Calculated properties

half-Heusler BiCoZr by PBEsol → heat of formation -0.50 eV atom⁻¹
Rh2PdAuNi4Ge4 (I4mm) by HSE06 → heat of formation -0.47 eV atom⁻¹